- (1 1 0) Si₂GeSn surface (No. 42), 13.0 Å film, hydrogen-capped: HISS calculated smallest direct gap 1.630 eV
- Ga₃AuSc₄ (No. 25), neutral vacancy on the Sc sublattice (next to 1 Au and 6 Ga), 32-atom cell: r²SCAN mean outward NN displacement Δr around the defect -0.081 Å, max. displacement of host atoms 0.181 Å